Computed values

In2GaN3 (No. 164), at 15 GPa / PBEsol / lowest optical phonon at the zone centre (negative if imaginary) 123.7 cm⁻¹ / mean lattice thermal conductivity at 300 K 11.76 W/(m K) / lattice thermal conductivity across the c axis at 300 K 10.99 W/(m K) / lattice thermal conductivity along the c axis at 300 K 13.29 W/(m K) / mean lattice thermal conductivity at 300 K with a single isotope of each element 11.80 W/(m K)
ordered Ga0.75Al0.25N (No. 121), -3% uniaxial strain along [001] / PBEsol / lowest optical phonon at the zone centre (negative if imaginary) 205.9 cm⁻¹
ordered Mg0.25Cd0.25Hg0.5Te (No. 111) / HSE06 / computed band gap 1.1 eV
GeSi6C (No. 160), at 5 GPa / HSE12s+SOC / volume 17 Å³/atom
Li2SrSnTeSe3 (Cm) / r2SCAN / mean distance from Se to its 3 nearest neighbours 2.590 Å / mean distance from Te to its 3 nearest neighbours 2.783 Å
ScZn2BiO6 (No. 146) / PBEsol / bulk modulus 161 GPa
Ba4Hf3O10 (I4/mmm), +0.75% shear strain between [100] and [001] / PBEsol / energy relative to the unstrained cell 0.165 meV/atom / shear stress 0.465 GPa
ScAgZnAl (F-43m) / PET-OMAD-S (machine-learned potential) / lowest optical phonon at the zone centre (negative if imaginary) 119.6 cm⁻¹
ordered Mg0.5Cd0.25Zn0.25Se (No. 160) / r2SCAN / volume 21 Å³/atom
ordered Ba0.5Ca0.5Te (No. 160), on the lattice of BaSrTe2 / PBEsol / computed smallest direct gap 1.985 eV
VMo2SiC4 (P3m1) / r2SCAN / computed band gap 0.0 eV
ZnAlPS (No. 160) / DD-RSH-CAM / computed band gap 3.4 eV
ordered Hg0.8Zn0.2Se0.4Te0.6 (No. 44) / PBEsol / bulk modulus 47 GPa
Mo2RuAl3 (No. 194) / r2SCAN / computed band gap 0.0 eV
Sc2Ir (No. 139) / r2SCAN / lowest optical phonon at the zone centre (negative if imaginary) 147.0 cm⁻¹ / resistivity from phonons at 300 K (in the basal plane) 52.93 μΩ cm / resistivity from phonons at 300 K (along c) 22.55 μΩ cm / electrons' mean free path at 300 K 4.135 nm
Y2Ir2In (No. 71) / PET-OMAD-S (machine-learned potential) / bulk modulus 118 GPa
ZrIn3 (No. 139), +1.2% biaxial strain in the (001) plane / r2SCAN / computed band gap 0.0 eV
Mo2CP (P63/mmc) / MACE-MPA-0 (machine-learned potential) / lowest optical phonon at the zone centre (negative if imaginary) 91.15 cm⁻¹
HfZr2S3Se3 (No. 156) / MACE-MPA-0+D3(BJ) (machine-learned potential) (remark: without LO-TO splitting) / highest zone-center phonon frequency 309 cm-1
MgVFe4 (No. 216) / PET-OMat-S (machine-learned potential) (remark: without LO-TO splitting) / highest zone-center phonon frequency 369 cm-1
ordered Ge0.5Sn0.5S0.75Se0.25 (No. 160) / r2SCAN (remark: doubtful: it relaxed to a cell whose proportions differ from the given one's by over 8%) / lowest optical phonon at the zone centre (negative if imaginary) 40.47 cm⁻¹
Ag2CdGeS3Se (No. 8) / HSE06 / formation energy -0.4 eV/atom
oxygen difluoride (No. 141), at 0.5 GPa / PBEsol+D3 / lowest optical phonon at the zone centre (negative if imaginary) 36.29 cm⁻¹
AgGaTeS (I212121) / HSE06 / formation energy -0.5 eV/atom
Nb2Mo2CN3 (No. 156) / LDA (VWN) / density of states within about 0.2 eV of the Fermi level 0.268 states/eV per atom
ordered BeSnP1.5Sb0.5 (No. 5) / PBEsol / formation energy -0.1 eV/atom
Mg2NiO3 (No. 71) / HSE06 / computed band gap 5.3 eV
MgCdSnSe2S (No. 8) / PBEsol / shear modulus (Hill average) 29.47 GPa / Young's modulus (Hill average) 76.99 GPa / highest zone-centre vibration of the computed cell 260.7 cm⁻¹ / energy of mixing from MgCdSnS3 and MgCdSnSe3 in the P3m1 structure 5.070 meV/atom / Poisson's ratio (Hill average) 0.306 / longitudinal speed of sound in a polycrystal 4.357 km/s
LiBeBi (No. 186) / PBEsol (remark: doubtful) / static dielectric constant 23
BeSn2ZnTe4 (No. 12) / r2SCAN / density of states within about 0.2 eV of the Fermi level 0.222 states/eV per atom
W2TiC3 (No. 139) / PBEsol / elastic constant C33 751.2 GPa / elastic constant C44 149.8 GPa / Poisson's ratio (Hill average) 0.248 / longitudinal speed of sound in a polycrystal 7.091 km/s / transverse speed of sound in a polycrystal 4.106 km/s / elastic Debye temperature 627.0 K
HfTaSnSe6 (No. 156) / HSE03 / density of states within about 0.2 eV of the Fermi level 0.250 states/eV per atom